Calculations on a thin film exposing the (110) face of RhZn (about 10 Å thick, with Ag for the outermost Rh) with DFT-LDA yield a density of states within about 0.2 eV of the Fermi level of 0.422 states/eV per atom.